Simulation summary

| crystal | symmetry | method | result |
|---|---|---|---|
| lithium manganese chloride LiMnCl4 | P-1 | r²SCAN+U+rVV10 | atomic volume 21 Å^3/atom |
| Li4Fe3Cr3Sn2O16 | P1 | r²SCAN+U | ΔH_f -2.0 eV per atom |
| gadolinium yttrium iron oxide GdY3Fe4O12 | Pm | HSE06 | calculated lowest direct bandgap 3.65 eV |
| 3R-Gd2Co7 | - | r2SCAN | logarithmic derivative of the magnetic moment with respect to volume 0.37; K 127 GPa |